Computed values

Task: estimate the rVV10 result for Ta2NbW2V4 in C2/m.
Answer: density of electronic states g(E) within roughly 0.2 eV on either side of the Fermi level 1.298 states/eV per atom

Q: What does PET-OMAD-S (machine-learned potential) give for In2Al4N3As3 in Cm?
A: The formation energy per atom is -0.44 eV atom⁻¹.

Q: What does r2SCAN+D3(BJ) give for C18H10Cl2 in P-1 (remark: doubtful: two programs disagree under rVV10)?
A: The directionally averaged hole effective mass (harmonic mean) is 3.507 m₀.

Task: estimate the r²SCAN result for Cd2Sn2HgTe5 in P-1 (ordered, space group P-1, 56% unlike pairs).
Answer: volume per atom 29.6 Å³ per atom

Task: estimate the HSEsol result for InGa5Te3Se3 in Cm (at 0.5 GPa).
Answer: theoretical bandgap 1.52 eV

Task: estimate the r²SCAN result for NaAlTe2 in P-3m1.
Answer: theoretical min. direct gap 1.563 eV

Task: estimate the r²SCAN result for Pd7Ni in Fm-3m (non-spin-polarized).
Answer: density of electronic states g(E) within roughly 0.4 eV on either side of the Fermi level 1.866 states/eV per atom and relative energy E_rel (FM-initialized state taken as zero) 183.3 meV per Ni atom

Q: What does r²SCAN give for Sc2Hf2CoIrCu2 in P-4m2 (+3% biaxial strain in the (100) plane)?
A: The volume per atom is 16.9 Å³ per atom.

Q: What does DD-RSH-CAM give for KHCl2 in P21/m (on the lattice of TlHCl2)?
A: The theoretical min. direct gap is 9.061 eV.

Task: estimate the r²SCAN result for Ag2CuAu3 in P3m1 (remark: doubtful).
Answer: average nearest-neighbor distance ⟨dNN⟩ 2.775 Å

Task: estimate the HSE06 result for Zn4S2SeTe in P4/mmm.
Answer: theoretical bandgap 0.00 eV

Task: estimate the HSE06 result for TaAu3 in Pmmn.
Answer: formation energy per atom 0.00 eV atom⁻¹

Q: What does SevenNet-l3i5 (machine-learned potential) give for Dy2CuGa in P4/mmm (remark: not the ground state)?
A: The Voigt–Reuss–Hill shear modulus is 18.03 GPa, the Hill-averaged Young's modulus is 49.79 GPa, the elastic tensor component C11 is 94.56 GPa, the elastic tensor component C12 is 55.70 GPa, the elastic tensor component C13 is 58.19 GPa and the elastic tensor component C33 is 93.17 GPa.

Task: estimate the r²SCAN result for SnCd6S3Se4 in R3m.
Answer: formation energy per atom -0.63 eV atom⁻¹

Q: What does LDA give for Cu2MnGa in Fm-3m (spins parallel)?
A: The maximum local spin moment is 3.107 Bohr magnetons.

Q: What does WC give for In2RuAlO6 in R-3?
A: The magnetization M is 0.10 μB per atom.

Task: estimate the vdW-DF2 result for TiCoGa2 in Cmcm (lattice parameters set to ZrCoGa2 values).
Answer: theoretical bandgap 0.00 eV

Task: estimate the SevenNet-l3i5+D3(BJ) (machine-learned potential) result for Mg4ZnSeTe4 in Cm.
Answer: volume per atom 30.5 Å³ per atom

Task: estimate the PBEsol result for Fe4CoGa5 in P4/mmm.
Answer: magnetization M 0.24 μB per atom

Task: estimate the HISS result for Co2Ag2Ir3 in Cm.
Answer: density of electronic states g(E) within roughly 0.2 eV on either side of the Fermi level 0.249 states/eV per atom, spin polarisation near the Fermi level 16.83 % and maximum local spin moment 2.314 Bohr magnetons

Task: estimate the HSE06 result for Au2Al2S3Te in C2 (remark: doubtful: two programs disagree under PBEsol).
Answer: cell parameter a 12.12 Å and average distance from the Au site to its 4 nearest neighbors 2.658 Å

Task: estimate the r²SCAN result for MgCd3Zn2S6 in P3m1 (-2% isotropic strain within the (11-20) plane).
Answer: directionally averaged hole effective mass (harmonic mean) 0.591 m₀, energy relative to the unstrained structure 5.752 meV/atom and ⟨σ∥⟩ (tension positive) -1.839 GPa

Q: What does r2SCAN0 give for InAlPAs in P3m1?
A: The volume per atom is 23.8 Å³ per atom.

Q: What does WC give for AgPtCuAl5 in P4mm (+1.5% strain along [001], no Poisson relaxation)?
A: The density of electronic states g(E) within roughly 0.2 eV on either side of the Fermi level is 0.296 states/eV per atom.

Task: estimate the HISS result for Nb5Se4 in I4/m (under uniaxial strain of +1.5% in the [100] direction).
Answer: density of electronic states g(E) within roughly 0.2 eV on either side of the Fermi level 0.372 states/eV per atom

Task: estimate the MACE-MPA-0 (machine-learned potential) result for MgHg4S5 in P3m1 (under uniaxial strain of -3% in the [1-100] direction).
Answer: energy relative to the unstrained structure 2.987 meV/atom and applied uniaxial stress (σ > 0 for tension) -1.169 GPa

Task: estimate the PET-OMAD-S (machine-learned potential) result for SrAg2SeTe in P3m1 (+1.5% biaxial strain in the (10-10) plane).
Answer: volume per atom 26.3 Å³ per atom

Q: What does HSE12s give for Mn5Pt4Au in P4/mmm (remark: not the ground state; doubtful)?
A: The spin polarisation near the Fermi level is 2.45 %.

Q: What does PET-OMAD-S (machine-learned potential) give for Hf3Ta3Si4 in Amm2 (under uniaxial strain of +2% in the [100] direction)?
A: The volume per atom is 16.6 Å³ per atom.

Q: What does r²SCAN give for orthorhombic Bi2Se3 in Pnma (+0.75% shear strain between [010] and [001])?
A: The electron effective mass is 0.30 m₀.
Experimentally, unstrained Bi2Se3 (R-3m) has an electron mass of 0.16 m_e (density-of-states, from transport, extrapolated to band edge).

Task: estimate the r²SCAN result for Mo3Co2Cu3 in R32 (remark: doubtful: a missing or small moment may come from starting with too little spin, or none).
Answer: mass density 9.517 g/cm^3, average nearest-neighbor distance ⟨dNN⟩ 2.458 Å, cell parameter a 6.921 Å, length of lattice vector c 7.526 Å and average distance from the Co site to its 12 nearest neighbors 2.654 Å

Q: What does rev-vdW-DF2 give for 1T''-VTe2 in C2/m (+2% equibiaxial strain in (010), other strain components zero)?
A: The theoretical bandgap is 0.00 eV.